{"compound": "Sr4Hf2ZrTiO12", "space_group": "P4/m", "method": "HSE06", "remark": "doubtful: it includes the strain energy of another functional's geometry", "ΔH_mix relative to Sr2HfZrO6 (P4/mbm) and Sr2HfTiO6 (P4/mbm) [meV per atom]": 4.763}